When a (0 1 0)-oriented BaCuSn surface (C2/m) (thickness t = 4.4 Å) is calculated with PET-MAD-S 1.6 (machine-learned potential), the surface energy σ is 0.82 J m⁻².
When a (1 1 0)-oriented Mg₄ZnSn₃ surface (P4/mmm) (thickness t = 11.3 Å) is calculated with DFT-HSE06 (remark: doubtful: it includes the strain energy of another functional's geometry), the surface energy σ is 0.59 J m⁻².
We ran DFT-PBEsol on a (1 1 0)-oriented ZrIrGa₂ surface (Cmcm) (thickness t = 7.7 Å) and found that its surface energy σ is 2.17 J m⁻².
When a (0 0 1)-oriented HgPb₂Br₄ surface (C2/m) (thickness t = 14.4 Å) is calculated with DFT-PBEsol, the surface energy σ is 0.13 J m⁻².
We ran MEAM (force field) on a (1 0 0)-oriented Pt₇Ni₄ surface (P-1) (thickness t = 13.6 Å) and found that its surface energy σ is 2.07 J m⁻².
We ran PET-OMat-S (machine-learned potential) on a (10-11)-oriented BaZn₂Bi₂ surface (P-3m1) (thickness t = 3.6 Å) and found that its surface energy σ is 0.27 J m⁻².
When a (0 0 1)-oriented Sr₃Rh₄Zn₂ surface (C2/m) (thickness t = 8.3 Å) is calculated with DFT-r2SCAN, the surface energy σ is 1.04 J m⁻².
We ran DFT-PBEsol on a (0001)-oriented Ag₂Cu₅ surface (R-3m) (thickness t = 14.8 Å) and found that its surface energy σ is 0.91 J m⁻².
When the (0 1 0) facet of Ni₂Si (dinickel silicide) (Pmmn) (thickness t = 3.8 Å) is calculated with r2SCAN+rVV10, the surface energy σ is 2.44 J m⁻².
When a (0 0 1)-oriented Rh₄InSe₈ surface (F-43m) (thickness t = 15.8 Å) is calculated with MACE-MPA-0 (machine-learned potential), the surface energy σ is 0.38 J m⁻².
We ran rev-vdW-DF2 on the (11-20) surface of Ti4SnPN2 (P-6m2) (7.8 Å film) (remark: doubtful: it includes the strain energy of another functional's geometry) and found that its surface energy σ is 1.92 J m⁻².
We ran DFT-r2SCAN on the (001) surface of Zr2TiO6 (P42/mnm) (14.1 Å film) and found that its surface energy σ is 2.04 J m⁻².
When a (1 0 0)-oriented In₄GeS₃ surface (I4/mmm) (thickness t = 5.6 Å) is calculated with BEEF-vdW (remark: doubtful: it includes the strain energy of another functional's geometry), the surface energy σ is 0.24 J m⁻².
When a (0 0 1)-oriented TiSnS₄ surface (P2₁/c) (thickness t = 9.1 Å) is calculated with DFT-r2SCAN, the surface energy σ is -0.14 J m⁻².
When a (0 0 1)-oriented Mg₄VO₅ surface (I4/m) (thickness t = 6.4 Å) is calculated with DFT-HSE06 (remark: not the ground state), the surface energy σ is 1.02 J m⁻².
We ran DFT-r2SCAN on a (1 1 0)-oriented TiVO₄ surface (Pmma) (thickness t = 5.3 Å) and found that its surface energy σ is 1.03 J m⁻².